Computed values

HSE06 on r²SCAN geometries predicts that an O atom (neighbours Ga at 1.86 Å (which has 3 O), Ga at 1.91 Å (4 O), In at 2.11 Å (5 O); 2.32 Å from the defect) at an O vacancy (charge +1; the missing O was bonded to 1 In, 1 Ga and 1 Zn; nearest metals Ga at 1.7 Å, Zn at 2.0 Å, In at 2.5 Å, Ga at 3.1 Å and In at 3.5 Å) in a-InGaZnO (In:Ga:Zn = 1:3:2) (remark: not checked against measurements; a learned potential made the glass; this form is never the stable one in HSE06) has an isotropic ¹⁷O hyperfine coupling of -68.2 MHz, a principal ¹⁷O hyperfine value (smallest in size) of -58.7 MHz, a principal ¹⁷O hyperfine value (middle in size) of -59.3 MHz and a principal ¹⁷O hyperfine value (largest in size) of -86.7 MHz. DFT-r2SCAN gives an O(i) center in alpha-quartz silicon(IV) oxide (charge 0, C1 symmetry, local vibrational mode: the highest of 2, in a phonon gap) a share of the mode's kinetic energy (on an O 1.48 Å from the defect's O) of 0.47, a share of the mode's kinetic energy (on the defect's O) of 0.31, a share of the mode's kinetic energy (on a nearby Si) of 0.09, a share of the mode's kinetic energy (on a Si 1.65 Å from the defect's O) of 0.04 and an angle of the motion from the c axis (for the defect's O) of 28 degrees. scalar-relativistic r²SCAN predicts that a neutral Zr atom interacting with a neutral Ba atom in vacuum (for the lowest-energy unrestricted determinant found) has a net number of unpaired spins (1.5 Å apart) of 4, a net number of unpaired spins (1.6 Å apart) of 4, a net number of unpaired spins (1.8 Å apart) of 4, a net number of unpaired spins (2 Å apart) of 4, a net number of unpaired spins (2.2 Å apart) of 6 and a net number of unpaired spins (2.4 Å apart) of 6. BEEF-vdW on rescaled rev-vdW-DF2 geometries predicts that substitutional W on one Al site 2.8 Å below the Al-terminated RuAl(100) surface (remark: the same calculation in rev-vdW-DF2 missed its lab check on pure metals) has a substitution energy (W taken from solid W, Al returned to solid Al) of 0.68 eV and a segregation energy (from the like site 5.8 Å deep, negative if this site is favored) of 0.30 eV. ωB97M-V without VV10//ωB97X-D3(BJ) predicts that gaseous TiCl4(PMe3) (name: tetrachloro(trimethylphosphine)titanium) has a dipole moment of 6.46 D. r²SCAN-D4//ωB97X-D3(BJ) gives the reaction Co(SiCl3)(CO)3(g) + e⁻ → Co(CO)3(g) + SiCl3⁻(g) (remark: not checked against measurements; the double hybrid and the other functionals disagree) a thermochemical threshold energy at 0 K of -0.27 eV. PBE0-D3(BJ)//ωB97X-D3(BJ) gives gaseous TeS2 (name: tellurium disulfide) (remark: this method's mean absolute error is over its lab check's limit) an adiabatic electron affinity of 2.70 eV. rev-vdW-DF2 gives the reaction Ti(N(CH3)2)3(Cp)* → Ti(CH3NCH2)(N(CH3)2)2(Cp)* + H* on Si-terminated TiSi(210) (axes b < c < a) (remark: this method puts whole depositions too far uphill) a reaction energy (each species adsorbed separately) of 0.23 eV. DFT-r2SCAN gives an O atom (bonded to 2 In and 2 Ga at 1.89 to 2.21 Å) in a-InGaZnO4 (cooling rate 270 K/ps) (melt-quench model no. 4, without defects) (remark: such values missed their lab check; a learned potential made the glass) a quadrupole coupling C_Q of ¹⁷O of -0.91 MHz and a field-gradient asymmetry η of 0.80. r²SCAN+rVV10 gives polar orthorhombic Hf0.5Zr0.5O2 (space group 29) with a cation-site Sn fraction of 6.25% ((111) film, 0% biaxial strain, Hf15Zr15Sn2O64 SQS cell, single domain, axis 1 = long axis, axis 3 ∥ P (fluorite reference)) (remark: not checked against measurements) a piezoelectric constant d33,f of a clamped film (along its normal) of -2.54 pm/V. RPBE on r²SCAN geometries predicts that aluminum diffusion via vacancies in tungsten silicide (WSi2) (I4/mmm) (substitutional on the Si site, paired with V_Si) (remark: not checked against measurements; may not be converged with the cell's size) has a solute-vacancy binding energy (positive if they attract) of -0.17 eV. r²SCAN + a Boltzmann size-effect model predicts that SrAg5 (P6/mmm) (J ⟂ [-12-10] within the (10-11) surface plane, single crystal, Fuchs-Sondheimer-type diffuse surfaces with p = 0) (remark: not checked against measurements; its bulk resistivity comes from a calculation that missed its lab check) has a square-wire resistivity at 295 K (5 nm wide) of 34.8 μΩ cm, a square-wire resistivity at 295 K (10 nm wide) of 20.9 μΩ cm and a square-wire resistivity at 295 K (20 nm wide) of 13.9 μΩ cm. ωB97M-V//ωB97X-D3(BJ) gives the gas-phase release of a singly charged fluorine cation from GaF2⁺ to form GaF (remark: not checked against measurements) a dissociation energy at 0 K of 10.99 eV. RPBE on rescaled rev-vdW-DF2 geometries predicts that the (100) face of rhodium with one titanium atom incorporated substitutionally in its first atomic layer (remark: the same calculation in rev-vdW-DF2 missed its lab check on pure metals) has a substitution energy (Ti taken from solid Ti, Rh returned to solid Rh) of -1.92 eV and a segregation energy (from the like site 3.7 Å deep, negative if this site is favored) of 0.24 eV. a mean-field microkinetic model on optB88-vdW//rev-vdW-DF2 (worse than guessing on published processes) gives thermal ALD of Mo on Mo(110) from Mo(C6H6)2, then CH3CH2OH (doses: 10 Pa for 2 s then 100 Pa for 10 s, with 5 s purges) (remark: this model missed its lab check; the model has no sink for the precursor's carbon, so any that stays limits growth; no growth of Mo, with solid MoC favoured; that may be false, as this functional puts deposition too far uphill) a net Mo growth per cycle (100 °C) of 0.00 atoms/nm². PBEsol at r²SCAN's lattice gives F on O's site next to interstitial H in HfO2 (Pca21) (charge 0, at a 3-fold site of O, C1 symmetry, local vibrational mode: the 3rd highest of 3) a harmonic wavenumber of 1035 cm-1. r²SCAN+rVV10 predicts that the band of the symmetric B-H stretch of BH2 bonded to Ge (one mode per cell) at the reacting site after the step BH3(g) → BH2* + H* (at neighbouring atoms of two dimers in one row (bare Si and bare Ge)) on Si(001)-2×1 surface without adsorbates (simulation cell of 2.4 nm²) (remark: the product may have lower forms) has a harmonic wavenumber of 2576 cm-1, an anharmonic wavenumber (Morse estimate) of 2476 cm-1 and a harmonic wavenumber with D in place of H of 1861 cm-1. PBE0-D3(BJ)//ωB97X-D3(BJ) gives the gas-phase bond fission of SeCl3 yielding SeCl2 + Cl (remark: not checked against measurements) a bond dissociation energy at 0 K of 1.29 eV. CCSD(T)//ωB97X-D3(BJ) predicts that the Cl⁻ + MoCl⁺ ion-pair channel of gas-phase MoCl2 under electron impact (remark: not checked against measurements) has a thermochemical threshold energy at 0 K of 8.53 eV. DFT-r2SCAN predicts that polar orthorhombic Hf0.5Zr0.5O2 whose cation sites are 12.5% Gd and 6.25% Ce, with 3.12% of the O sites vacant to compensate (zero stress, one Hf13Zr13Gd4Ce2O62 special quasirandom structure (SQS)) (remark: the polar phase is strongly distorted; a more distorted form of the stress-free polar phase is lower; linear only in small fields) has a mean static permittivity (at fixed strain) of 35.1, a static permittivity along the long axis a (at fixed strain) of 24.5, a static permittivity along b (at fixed strain) of 32.2 and a static permittivity along the polar axis c (at fixed strain) of 48.7. DFT-HSE06 gives a Ga vacancy near the interface of Al2O3 on GaN(0001) (GaN side of interface 1, the Ga-face (0001) of GaN facing Al2O3, 0.8 Å in, 3 N and 1 O neighbours) (remark: one site in one model) a net spin moment (charge state -2) of 1 μB, a shortest distance across the vacancy, N-N (charge state -2) of 3.46 Å and a largest Hirshfeld spin of one atom, on N (charge state -2) of 0.75 μB. optB88-vdW//rev-vdW-DF2 gives the surface reaction HCOOH(ads) → COOH(ads) + H(ads) on Ru(0001) precovered with 1.9 ethylcyclopentadienyl groups per nm² (A = 1.59 nm²) (remark: the same calculation in rev-vdW-DF2 missed its lab check on clean surfaces' barriers; any barrier to entering the layer is left out) an energy of the transition state relative to the gas-phase reactant of -0.41 eV. r²SCAN+rVV10 predicts that layered hexagonal (held flat) Al0.67Sc0.33N with Zn on 12.5% of the cation sites and compensating vacancies on 4.17% of the N sites (stress-free, one quasi-random Al26Sc16Zn6N46 cell) has a volume per cation site of 22.31 Å³ and a c/a ratio of 1.239. r²SCAN ΔSCF on HSE06 geometries gives a Ge atom (bonded to 4 Si at 2.39 to 2.41 Å; 1.7 Å into the Si0.5Ge0.5 from the Si0.5Ge0.5/SiO2 interface at the channel's upper face) in a stack of HfO2/SiO2/Si0.5Ge0.5(001) (channel strained to Si) (remark: atoms' shifts narrowly missed their lab check; one small model of the interface; the alloy is an ordered stand-in) a core-level Ge 2p binding-energy shift (relative to the mean line inside the Si0.5Ge0.5) of 0.02 eV. CCSD(T)//ωB97X-D3(BJ) predicts that gaseous HfF3 (name: hafnium trifluoride) (remark: not checked against measurements) has a vertical ionization energy of 8.32 eV, an adiabatic ionization energy of 8.03 eV, a vertical electron affinity of 1.30 eV, an adiabatic electron affinity of 1.33 eV and an anion vertical detachment energy of 1.40 eV. rev-vdW-DF2 gives HgBr2 as a crystalline solid (molecular crystal, space group Cmc21, 2 formula units per primitive cell) (remark: this method missed its lab check on differences between like compounds; probably too high, as the crystal has no thermal expansion or disorder) a sublimation entropy at 298 K and 1 bar of 151 J/(mol K). optB88-vdW//rev-vdW-DF2 gives Rh(PF3)3 on Si-terminated MnP-type RhSi(011), axes b < a < c (remark: the same calculation in rev-vdW-DF2 missed its lab check) a formation energy (against Rh(s), HF(g), PH3(g) and H2(g)) of -8.38 eV. transition-state theory on r²SCAN+rVV10 predicts that the reaction Si-O + HF → Si-F + H-O of one molecule with one Si-O bond in non-crystalline Si2N2O (one typical bond, r = 1.61 Å, θ(Si–O–Si) = 122°, nearest neighbors of attacked Si: 3 O and 1 N, of leaving O: 2 Si) (remark: not checked against measurements; a learned potential made the glass; other bonds change too; may be several orders of magnitude too high; the highest of 2 saddles; the attacked bond doesn't fully break; no tunnelling or back reaction) has a log10 of the rate constant in s⁻¹ (once the molecule is beside the bond, 25 °C) of -15.9 and a log10 of the rate per bond in s⁻¹ (in equilibrium with the gas at 1 bar, 25 °C) of -16.9. harmonic transition-state theory on rev-vdW-DF2 gives the surface step SiIOC(CH3)(CHC(CH3)(O))* → acac* + SiI* on the Co/Si-terminated CoSi(100) surface (acac: acetylacetonate) (remark: this method missed its lab check on barriers; close to its periodic image, so may depend on the cell's size; the saddle has no imaginary mode on a rigid slab; the barrier may be too low, as DFT didn't follow the whole path) a log10 of the forward rate constant in s⁻¹ (200 °C) of 3.3, a log10 of the forward rate constant in s⁻¹ (300 °C) of 5.0 and a log10 of the forward rate constant in s⁻¹ (400 °C) of 6.2. DFT-r2SCAN predicts that O-deficient site (V_O) with 2 H added, close to the a-HfO2/a-In2O3 interface (0.6 Å into the a-In2O3 from interface 1) (remark: one site in one model; the passivant doesn't stay bonded at the defect; this method missed its lab check) has a O-H bond length (charge state +4) of 0.987 Å, a harmonic O-H stretch wavenumber (charge state +4) of 3288 cm-1, an anharmonic O-H stretch wavenumber (charge state +4) of 2971 cm-1, a harmonic O-D stretch wavenumber (charge state +4) of 2393 cm-1 and an anharmonic O-D stretch wavenumber (charge state +4) of 2228 cm-1. PW6B95-D3(BJ)//ωB97X-D3(BJ) predicts that the gas-phase oxidative addition PtCl2(CO) + CH3CH2I → Pt(C2H5)Cl2I(CO) (remark: the same calculation in ωB97M-V missed its lab check on transition metals' reaction enthalpies) has a reaction enthalpy at 298 K of -71.6 kJ/mol. collision theory for hard spheres 5 Å across predicts that the gas-phase ligand exchange Al(CH3CH(CH3)O)(CH3)2 + BH3 → AlH(CH3)2 + BH2OCH(CH3)2 (remark: not checked against measurements; no saddle was found, and the real rate may be far lower; the pair may be trapped as a complex) has a log10 of an upper bound on the rate constant in cm³ molecule⁻¹ s⁻¹ (100 °C, high-pressure limit) of -9.2, a log10 of an upper bound on the rate constant in cm³ molecule⁻¹ s⁻¹ (200 °C, high-pressure limit) of -9.2, a log10 of an upper bound on the rate constant in cm³ molecule⁻¹ s⁻¹ (300 °C, high-pressure limit) of -9.1 and a log10 of an upper bound on the rate constant in cm³ molecule⁻¹ s⁻¹ (400 °C, high-pressure limit) of -9.1.